First-principles data

Zn2SSe in P-4m2 | Stillinger-Weber (force field) | energy relative to the P3m1 structure -1.91 meV/atom
NaSbTe$_2$ in R$\bar{3}$m | PBEsol | energy relative to the P3m1 structure -167.4 meV/atom